First-principles data

With PBEsol, we obtain for a lone Al adatom on 1.5% biaxially compressed Au(111) (remark: not checked against measurements) a surface migration energy by the hopping mechanism, easiest direction of 0.113 eV and an Ea for exchange with a surface atom of 0.367 eV. Calculations on Y_1 on Ir(111) with RPBE (remark: the same calculation in r2SCAN+rVV10 missed its lab check on barriers) yield a surface migration energy by the hopping mechanism, easiest direction of 0.231 eV. Calculations on a single P adatom on uncoated GaN(10-10) with PBEsol (remark: the same calculation in r2SCAN+rVV10 missed its lab check on barriers) yield a surface migration energy by the hopping mechanism, easiest direction of 1.178 eV. Calculations on a single Mn adatom on a MoSe2 monolayer with HSE06//r²SCAN+rVV10 (remark: the same calculation in r2SCAN+rVV10 missed its lab check on barriers) yield a surface migration energy by the hopping mechanism, easiest direction of 0.166 eV. Calculations on a single Al adatom on Cu(110) under 1.5% of biaxial tension with RPBE (remark: not checked against measurements) yield a surface migration energy by the hopping mechanism, easiest direction of 0.191 eV, a ΔE_hop, second easiest direction of 0.971 eV and an Ea for exchange with a surface atom of 0.174 eV. Calculations on a lone Pt adatom on 3% biaxially compressed Ru(0001) with r²SCAN+rVV10 (remark: not checked against measurements) yield a surface migration energy by the hopping mechanism, easiest direction of 0.216 eV. With RPBE, we obtain for a single W adatom on one layer of pseudomorphic Ir on Rh(111) (remark: not checked against measurements; the added element's arrangement is assumed) a surface migration energy by the hopping mechanism, easiest direction of 0.579 eV. With PBEsol, we obtain for a single Pb adatom on monolayer 1T-PtS2 (remark: the same calculation in r2SCAN+rVV10 missed its lab check on barriers) a surface migration energy by the hopping mechanism, easiest direction of 0.064 eV.